Simulation summary

Crystal & System & Method & Remark & Quadrupole coupling C_Q of ¹⁷O [MHz] & Field-gradient asymmetry η \\
\hline
amorphous InGaZnO4 (a-InGaZnO4) & O atom (bonded to 2 In, 1 Ga and 1 Zn; 3.97 Å from the defect) at interstitial H (charge +1; as a hydroxyl; nearest metals Ga at 2.3 Å, In at 2.5 Å, Zn at 2.5 Å, In at 2.8 Å and In at 3.4 Å) & r2SCAN & such values missed their lab check; a learned potential made the glass; includes a lasting rearrangement of the glass & 2.20 & 0.80 \\